First-principles data

HLE16 run on KIBr2 (R-3m) finished: calculated widest DOS gap near the Fermi level EF = 2.020 eV, calculated E_gap (HOMO-LUMO) = 2.020 eV